the RPA on formation and cohesion (on r²SCAN's orbitals) gives WIr2 (Pnma, orthorhombic) a formation energy by the RPA of -0.38 eV per atom and a cohesive energy by the RPA of 8.02 eV per atom.

HSE06 predicts that LiPbZnTaO6 (R3, rhombohedral) has a calculated least direct gap of 3.60 eV and a calculated band gap with spin-orbit coupling of 3.48 eV.

r²SCAN gives Ni2Sb (P-3m1, trigonal) a density of 7.85 g/cm³, an energy above competing phases of 120 meV/atom, a cohesive energy of 4.00 eV/atom and a states at Fermi level of 0.96 per eV per atom.

r²SCAN gives Ta2BC (Cmcm, orthorhombic) a volume of 11.3 Å³/atom.

r²SCAN+rVV10 predicts that CsSn7Se12S2 (P-3, trigonal) has an energy of formation of -0.51 eV/atom.

r²SCAN gives ScMnB4 (Cmmm) a largest atomic moment of 1.75 μB, a magnetisation of 0.00 T, a size of the spin polarisation at Fermi level of 0.00 % and a lead of parallel spins over the best other order of -14 meV per magnetic atom.

r²SCAN+rVV10 gives NaLi2Ti8Ga7Al2 (P4/nmm, tetragonal) a volume of 16.9 Å³/atom.

r²SCAN+U+rVV10 predicts that FeAs2O4 (P42/mbc) has a net moment of 0.00 μB/atom.